LaNi4Zn in F-43m, no. 216 by r2SCAN meta-GGA => formation energy -0.2 eV per atom
CaCeUO6 in P3m1, no. 156 by DFT (PBEsol) => formation energy -3.3 eV per atom
KNi5TlS2 in P4/mmm, no. 123 by DFT (PBE) => formation energy -0.2 eV per atom
Mg3AlP3 in P2/m, no. 10 by r2SCAN meta-GGA => formation energy -0.8 eV per atom
Hf5Ge3Si in P63/mcm by r2SCAN meta-GGA => formation energy -0.7 eV per atom
CaScGe2 in Pmmn, no. 59 by r2SCAN meta-GGA => formation energy -0.8 eV per atom
Li6O2Te in Fd-3m, no. 227 by r2SCAN meta-GGA => formation energy -1.7 eV per atom
Pt5GaP in P4/mmm by r2SCAN meta-GGA => formation energy -0.5 eV per atom
InBr2F in C2/m by r2SCAN+rVV10 => formation energy -1.6 eV per atom
MgPt8Ag in C2/m by DFT (PBE) => formation energy -0.2 eV per atom
ThUSe2 in P4/mmm, no. 123 by r2SCAN meta-GGA => formation energy -1.6 eV per atom
Sc2CCl2 in R-3m, no. 166 by r2SCAN+rVV10 => formation energy -1.9 eV per atom